Al5 Ni4 Pt1 (P4/m), -3% equibiaxial strain in (001), other strain components zero / PBEsol / density of electronic states g(E) within roughly 0.2 eV on either side of the Fermi level: 0.385 states/eV per atom / strain energy: 28.75 meV atom⁻¹ / mean in-plane normal stress in the tension-positive convention: -13.18 GPa
Cr1 Ni6 Si1 (P4/mmm) / MACE-MPA-0 (machine-learned potential) / cell volume per atom: 11 Å3/atom
Hf1 Pb1 S3 (R3c), (0001) in-plane biaxial strain of -1.6% / LDA / hole effective mass (harmonic mean over directions): 0.563 m_e
Co4 Ni1 Rh3 (P4mm), -0.75% uniaxial deformation along [110] / MACE-MPA-0 (machine-learned potential) / cell volume per atom: 12 Å3/atom
C7 Ta3 V2 W2 (R3m) / SevenNet-l3i5 (machine-learned potential) / cell volume per atom: 10 Å3/atom
BiPO4 (I41/amd) / r2SCAN / ΔH_f: -2.1 eV per atom [measured: BiPO4 (monoclinic, P21/c): formation enthalpy -1173 kJ/mol]
Ag1 Cu3 Sn5 (I4̄m2) / PBEsol (remark: doubtful) / density of electronic states g(E) within roughly 0.2 eV on either side of the Fermi level: 0.362 states/eV per atom
Al1 Co7 (Fm3̄m), (001) in-plane biaxial strain of +0.75% / r2SCAN / density of electronic states g(E) within roughly 0.2 eV on either side of the Fermi level: 0.643 states/eV per atom / spin polarization ratio near the Fermi energy: -56.54 % / max. atomic spin moment m_s: 1.895 Bohr magnetons